Calculated properties

tetragonal Rb2Ca2SbBi (P4mm, tetragonal), +1.5% [100] uniaxial strain
functional: HISS+SOC
theoretical band gap: 1.6 eV

monoclinic ordered GeS0.5Se1.5 (Cm, monoclinic), -3.6% (001) biaxial strain, out-of-plane dimension fixed
functional: r2SCANh
theoretical band gap: 1.8 eV

AgAuI2 (P63/mmc), on the lattice of KAuI2
functional: GGA-PBEsol
theoretical band gap: 1.0 eV

3R-NbSe2 (R3m), -0.5% biaxial strain in the (0001) plane
functional: HSE12s
theoretical band gap: 0.0 eV
experimental value: unstrained NbSe2 (2H, P63/mmc): band gap 0 eV (a metal, no gap)

monoclinic W2MoS3Se3 (Cm, monoclinic)
functional: rVV10
theoretical band gap: 0.9 eV

orthorhombic MgPb2Sn2S5 (Imm2, orthorhombic), fixed MgPb2Sn2Se5 cell
functional: M06-SX
remark: doubtful: the cells may differ in a second way, such as a distortion that only some of them made, so their differences needn't come from the stated change
theoretical band gap: 1.1 eV

monoclinic BeMg3TeS3 (Cm, monoclinic)
functional: GGA-PBEsol
theoretical band gap: 1.4 eV

trigonal B2Al4N5P (P3m1, trigonal)
functional: HSE06 hybrid DFT
theoretical band gap: 0.0 eV